Computed values

The (010) surface of Bi$_{3}$AlO$_{6}$ [Cmc2$_{1}$] was studied in band alignment in G0W0 (on r2SCAN's bands) (remark: the crystal distorts in a learned potential), where its ionisation energy by G0W0 equals 7.11 eV and its electron affinity by G0W0 equals 3.33 eV.

Within r2SCAN, Ni$_9$Sr$_2$Zn [Cmmm, no. 65] is found to have a formation energy of -0.02 eV/atom.

Within r2SCAN+rVV10, La$_2$O$_9$Zr$_3$ [C2/m, no. 12] is found to have a formation energy of -3.73 eV/atom.

O$_5$TeZn$_2$ [C2/c, no. 15] was studied in r2SCAN+rVV10, where its calculated least direct gap equals 2.04 eV.

Within r2SCAN, the MgNi$_2$Sr (001) surface [Pmma, no. 51] (spin polarisation off) is found to have a surface energy of 0.51 J/m2.

Zn3N2 [Ia-3] was studied in r2SCAN, where its volume equals 11.5 Å³/atom.

Within r2SCAN+U, the (011) surface of Cu2Mn(AsO4)2 [P-1] is found to have an ionization energy of 6.74 eV.

BiSn$_2$Sr$_5$ [I4/mcm, no. 140] was studied in PBEsol, where its volume equals 36.3 Å³/atom.